When Ni on Zn's site in MgZn7Se8 [F-43m] (an ordered alloy, on the 24g site with 4 Se neighbours at a mean 2.46 Å) is calculated with r²SCAN with HSE06 band edges (remark: this method missed its lab check on levels), the zero-phonon line energy E_ZPL for capture of a hole by the defect with charge -1 is 1.90 eV, the relaxation energy for hole capture in charge state -1 is 0.19 eV, the mean phonon energy Eph for capture of a hole by the -1 charge state is 24 meV, the lower limit of the Huang-Rhys parameter for hole capture at q = -1 is 7.9, the classical NMP hole-capture barrier (initial charge state -1) is 3.93 eV and the emission FWHM at 300 K for hole capture in charge state -1 is 0.24 eV.

When interstitial Pd (Pd_i) in Si2CN4 (silicon carbodiimide nitride) [Aea2, No. 41] is calculated with DD-RSH-CAM (remark: a lower state may be missing; this method missed its lab check on levels), the zero-phonon line energy E_ZPL for capture of a hole by the defect with charge 0 is 3.76 eV, the relaxation energy for hole capture in charge state 0 is 1.69 eV, the mean phonon energy Eph for capture of a hole by the 0 charge state is 68 meV, the classical NMP hole-capture barrier (initial charge state 0) is 0.64 eV, the peak emission energy Eem for hole capture at charge 0 (if radiative) is 2.08 eV and the emission FWHM at 300 K for hole capture in charge state 0 is 0.86 eV.

When substitutional Nb on the Al site (Nb_Al) in magnesium aluminum oxide spinel is calculated with DD-RSH-CAM, the ZPL (e⁻ capture at q = +2) is 4.76 eV, the lattice relaxation energy for electron capture by the +2 charge state is 1.33 eV, the average phonon energy for electron capture in charge state +2 is 92 meV, the S (Huang–Rhys, lower bound) for e⁻ capture at q = +2 is 14.6, the configuration-coordinate crossing-point barrier for electron capture by the +2 charge state is 2.21 eV and the photoluminescence peak energy for radiative recombination of a conduction-band electron with the defect in charge state +2 is 3.43 eV.